DFT results

DFT (r2SCAN) run on Hf4TiPd [P4/mmm] finished: modulus of the palladium nuclear quadrupole coupling e²Qq/h = 87.3 MHz, highest NQR transition frequency for Pd = 26.2 MHz